formula, symmetry, functional, result
CsTcH₂Br₈, P1̄, r2SCAN+rVV10, average Bader volume of Cs 36.9 Å3; average Bader volume of Tc 13.7 Å3; average Bader volume of H 4.3 Å3; average Bader volume of Br 34.6 Å3
Ta2CrAl3, R-3m, r²SCAN, average Bader volume of Ta 18.6 Å3; average Bader volume of Cr 23.6 Å3; average Bader volume of Al 10.6 Å3
SnBrCl, Pnma, r2SCAN+rVV10, average Bader volume of Sn 23.1 Å3; average Bader volume of Br 35.1 Å3; average Bader volume of Cl 27.0 Å3
Rb₂KAsO₄, I4̄2m, r²SCAN, average Bader volume of Rb 26.6 Å3; average Bader volume of K 23.1 Å3; average Bader volume of As 8.3 Å3; average Bader volume of O 20.0 Å3
Hf2IrZn, P21/m, r²SCAN, average Bader volume of Hf 14.4 Å3; average Bader volume of Ir 26.1 Å3; average Bader volume of Zn 17.9 Å3
Y₂Sc₃Sn₄, P2₁/c, r²SCAN, average Bader volume of Y 17.9 Å3; average Bader volume of Sc 12.9 Å3; average Bader volume of Sn 38.0 Å3
CaPt₃Ga₆, P2₁/m, r²SCAN, average Bader volume of Ca 14.0 Å3; average Bader volume of Pt 24.4 Å3; average Bader volume of Ga 15.2 Å3
HfAgAu₂, Pmmn, r²SCAN, average Bader volume of Hf 13.2 Å3; average Bader volume of Ag 16.6 Å3; average Bader volume of Au 21.0 Å3
Ca₂TaIr₄Ge₃, P4̄m2, r²SCAN, average Bader volume of Ca 13.0 Å3; average Bader volume of Ta 15.2 Å3; average Bader volume of Ir 23.8 Å3; average Bader volume of Ge 15.8 Å3
LaAu₂GaAl₄, P4/nmm, r²SCAN, average Bader volume of La 22.5 Å3; average Bader volume of Au 35.4 Å3; average Bader volume of Ga 26.0 Å3; average Bader volume of Al 9.4 Å3
Sc₄Zr₃TaN₈, R3̄m, r²SCAN, average Bader volume of Sc 8.8 Å3; average Bader volume of Zr 11.1 Å3; average Bader volume of Ta 11.4 Å3; average Bader volume of N 12.9 Å3
C₂H₁₀As₂N₂O₄, C2/c, r2SCAN+rVV10, average Bader volume of C 7.9 Å3; average Bader volume of H 4.1 Å3; average Bader volume of As 20.2 Å3; average Bader volume of O 16.3 Å3; average Bader volume of N 13.5 Å3
KTl₂GaI₄, P2/m, r2SCAN+rVV10, average Bader volume of K 21.8 Å3; average Bader volume of Tl 33.9 Å3; average Bader volume of Ga 26.2 Å3; average Bader volume of I 51.9 Å3
Cu₂NiIrO₆, P1, r2SCAN+U, average Bader volume of Cu 8.8 Å3; average Bader volume of Ni 8.7 Å3; average Bader volume of Ir 10.7 Å3; average Bader volume of O 10.9 Å3
WNi6Zn, P4/mmm, r²SCAN, average Bader volume of W 13.1 Å3; average Bader volume of Ni 11.1 Å3; average Bader volume of Zn 10.7 Å3
Ti₃ZnC, C2/m, r²SCAN, average Bader volume of Ti 11.9 Å3; average Bader volume of Zn 20.8 Å3; average Bader volume of C 13.7 Å3
Hf₂MnCo, Fm3̄m, r²SCAN, average Bader volume of Hf 14.1 Å3; average Bader volume of Mn 17.0 Å3; average Bader volume of Co 17.0 Å3
NaAgBiCl6, C2/c, r2SCAN+rVV10, average Bader volume of Na 9.5 Å3; average Bader volume of Ag 16.5 Å3; average Bader volume of Bi 20.3 Å3; average Bader volume of Cl 31.7 Å3
Fe3Pd13, Amm2, r²SCAN, average Bader volume of Fe 10.7 Å3; average Bader volume of Pd 15.4 Å3
Ba2BiCu4O8, Cmmm, r2SCAN+U, average Bader volume of Ba 22.4 Å3; average Bader volume of Bi 16.3 Å3; average Bader volume of Cu 11.4 Å3; average Bader volume of O 12.7 Å3
VIrZn₂, F4̄3m, r²SCAN, average Bader volume of V 9.8 Å3; average Bader volume of Ir 21.1 Å3; average Bader volume of Zn 11.6 Å3
ZrRhPtIn, I4̄m2, r²SCAN, average Bader volume of Zr 12.8 Å3; average Bader volume of Rh 18.8 Å3; average Bader volume of Pt 21.6 Å3; average Bader volume of In 15.9 Å3
UTc₂Cu, P4/mmm, r²SCAN, average Bader volume of U 17.3 Å3; average Bader volume of Tc 15.9 Å3; average Bader volume of Cu 12.6 Å3
Na₂Pd(OH)₆, P3̄, r2SCAN+rVV10, average Bader volume of Na 8.0 Å3; average Bader volume of Pd 11.0 Å3; average Bader volume of O 15.1 Å3; average Bader volume of H 2.0 Å3
La2MoC2, Pnma, r²SCAN, average Bader volume of La 22.6 Å3; average Bader volume of Mo 20.5 Å3; average Bader volume of C 16.9 Å3
vacancy-ordered double perovskite rubidium hexaiodotellurate, P4/mnc, r2SCAN+rVV10, average Bader volume of Rb 31.2 Å3; average Bader volume of Te 23.0 Å3; average Bader volume of I 49.6 Å3
La₃ZrAs₄, Cmmm, r2SCAN+rVV10, average Bader volume of La 22.4 Å3; average Bader volume of Zr 16.0 Å3; average Bader volume of As 32.4 Å3
PbCH5SBr3, Pm, r²SCAN, average Bader volume of Pb 25.3 Å3; average Bader volume of C 11.8 Å3; average Bader volume of H 6.4 Å3; average Bader volume of S 22.2 Å3; average Bader volume of Br 41.2 Å3
UV₂Al₂₀, Fd3̄m, r²SCAN, average Bader volume of U 22.4 Å3; average Bader volume of V 15.2 Å3; average Bader volume of Al 15.9 Å3
CrFe₂Ir, I4̄m2, r²SCAN, average Bader volume of Cr 10.2 Å3; average Bader volume of Fe 11.2 Å3; average Bader volume of Ir 19.3 Å3
Sr₂Ir₃As₄, Fmmm, r²SCAN, average Bader volume of Sr 18.7 Å3; average Bader volume of Ir 20.2 Å3; average Bader volume of As 23.7 Å3
CuInZrSe₂S, Cmcm, r²SCAN, average Bader volume of Cu 12.9 Å3; average Bader volume of In 25.8 Å3; average Bader volume of Zr 13.2 Å3; average Bader volume of Se 29.6 Å3; average Bader volume of S 23.2 Å3